Simulation summary

- C14 Os₂Pu, sheared by +2.25% between the [1-100] and [11-20] axes: GGA-PBEsol average nearest-neighbor distance 2.733 Å, shortest Os nearest-neighbour distance 2.548 Å, longest Os–X distance (X = first-shell neighbor) 2.729 Å
- Ta2Cu (space group Fmmm), on the lattice of Ta2Au: WC electronic DOS in a window of about ±0.2 eV centered on the Fermi energy 0.748 states/eV per atom, mean carrier speed at the Fermi energy 4.662 10⁵ m/s
- triclinic Sn₂WS₄Se₂ (space group P1), P1-ordered: r2SCAN+rVV10 density ρ 5.670 g cm⁻³, average nearest-neighbor distance 2.489 Å, a-axis length 6.928 Å, b 7.439 Å, c-axis length 9.348 Å
- tetragonal Cs₂HAuCl₆ (space group I4/mmm): HSE density ρ 3.683 g cm⁻³, average nearest-neighbor distance 2.362 Å, a-axis length 7.781 Å, c-axis length 10.07 Å, d_avg (Cl site to first-shell neighbours) 2.044 Å